Compound & Symmetry & Theory & Remark & Excess enthalpy over a mechanical mixture of C2/m Te$_2$PtS$_6$ and C2/m Se$_2$PtS$_6$ [meV per atom] \\
\hline
TeSePtS6 & Cm & rev-vdW-DF2 & doubtful: the cell and its end members may not have kept one structure & 6.441 \\